Calculated properties

B2 La1 N1 Rh2 in I4/mmm by RPA@r²SCAN => energy of formation -0.9 eV/atom
Mg2 Sc1 Sn1 in P4/mmm by LDA => volume 21 Å³/atom
Sn2GeSi5 in Pmm2 by GFN1-xTB (tight binding) => elastic Debye temperature 338.2 K
Ga2Al2N3P in Cmm2 by LAK (remark: doubtful: it includes the strain energy of another functional's geometry) => energy of formation -0.8 eV/atom
Ba2 I2 Mg1 Se2 in I4/mmm by SevenNet-0 (machine-learned potential) => volume 36 Å³/atom
spinel CdIn2O4 in Fd-3m, +1.2% biaxial strain in the (111) plane by PBEsol => lowest optical phonon at the zone centre (negative if imaginary) 81.80 cm⁻¹
Ga1 Li1 S2 in I$\bar{4}$2d by r²SCAN => mean electronic relative permittivity 4.569, long-wavelength refractive index (mean over directions) 2.138, birefringence (extraordinary less ordinary index) 0.063
Ba2 Ge1 Pd1 in R3m by BEEF-vdW => energy of formation -0.6 eV/atom
Cl6 K2 La1 Rb1 in R3, +4.5% strain applied along the [0001] axis by rSCAN => computed smallest direct gap 5.266 eV
Hf2C in P-31m, on the lattice of Nb2C by HSE06 => computed band gap 0.0 eV
Mg4 Sn1 Te5 in Immm by r²SCAN => lowest optical phonon at the zone centre (negative if imaginary) 52.23 cm⁻¹
CsNaSe in P4/nmm, on the lattice of RbNaSe by PBEsol => static permittivity 8